Calculated properties

PBEsol gives a Cd atom occupying an Al lattice site in A15 AlV3 (substituted fraction x = 1/8) a unit-cell parameter a of 4.770 Å, an average distance from the dopant site to its 12 nearest neighbors of 2.747 Å and a relative change in mean atomic volume of 1.018 %.

r²SCAN predicts that the (100) facet of tetragonal Cd (elemental cadmium) [I4/mmm, tetragonal] (13.4 Å thick) has a surface energy of 0.54 J/m². In the lab, Cd (phase not stated) shows a mean surface energy of 0.67 J/m² (573 K).

LDA predicts that the (110) facet of cubic BiInIr [F-43m, cubic] (11.4 Å thick) has a mean density of states in a window of roughly ±0.2 eV centred on EF of 0.549 states/eV per atom.

RPBE gives the (110) facet of zinc-blende gallium bismide (6.7 Å thick) (remark: doubtful: it includes the strain energy of another functional's geometry) a surface energy of 0.22 J/m².

PBEsol gives the (11-20) surface of Ca2N [R-3m] (8.9 Å film) a surface energy of 0.90 J/m².

PBEsol gives InGa5Al4Sb10 [Pm] a V/N of 29.4 Å³/atom.

PBEsol gives trigonal Al2Ga3InSb6 [P31m, trigonal] a V/N of 29.8 Å³/atom.

r²SCAN predicts that a neutral Sn vacancy in A15 Nb3Sn [Pm-3n] (32-atom cell) has a mean density of states in a window of roughly ±0.4 eV centred on EF of 1.079 states/eV per atom.

PET-OMat-S (machine-learned potential) predicts that a neutral C interstitial in hexagonal TiN (titanium(III) nitride) [P6_3/mmc, hexagonal] (36-atom supercell, N-rich conditions) has a ΔEf of 5.04 eV.

PBE+D3(BJ) predicts that a P atom occupying a Se lattice site (site 3 of 4) in trigonal GaInSe2 [P3m1, trigonal] (25% P doping) has a theoretical HOMO-LUMO energy gap ΔEHL of 0.000 eV.

r²SCAN predicts that Sn substituting for Sb in In3As2Sb [P3m1] (1 in 4) has a unit-cell parameter a of 4.402 Å, a length of lattice vector c of 10.97 Å, an average distance from the dopant site to its 4 nearest neighbors of 2.783 Å and a relative change in mean atomic volume of -0.129 %.

SevenNet-l3i5 (machine-learned potential) predicts that the (001) surface of TiW2 [Fmmm] (6.7 Å film) has a surface energy of 3.15 J/m².